Simulation summary

PtThTe (space group P4/nmm) by r²SCAN -> magnetic moment 0.00 μB per atom
CsBi2ClF6 (space group P-3m1) by r2SCAN+rVV10 -> magnetic moment 0.00 μB per atom
Li3GaF6 (space group C2/m, #12) by GGA-PBEsol -> magnetic moment 0.00 μB per atom
RbLiO (space group P63/mmc, #194) by r²SCAN -> magnetic moment 0.00 μB per atom